Computed values

| Formula | Symmetry | Case | Method | Remark | Calculated band-gap energy [eV] |
|---|---|---|---|---|---|
| AlZnNi4Zr2 | P-3m1 | - | HSE06 hybrid DFT | - | 0.00 |
| Ir3Zn | P4/mmm | - | SCAN+rVV10 | - | 0.00 |
| ZnHg3Te4 | R3m | - | HSE06 hybrid DFT | - | 0.29 |
| AuYC2 | Amm2 | - | DFT (PBEsol) | doubtful: it relaxed to a cell whose proportions differ from the given one's by over 8% | 0.00 |
| V2Cs2TeSSe4 | P1 | - | DFT (PBEsol) | - | 0.00 |
| RbCdIrBr4Cl2 | C2 | - | HSE06 hybrid DFT | - | 3.37 |
| BiVO4 (bismuth orthovanadate) | I41/amd | lattice fixed to that of YVO4 | r2SCAN meta-GGA | - | 2.46 |
| Nb3TiS8 | C2/m | - | HISS | - | 0.00 |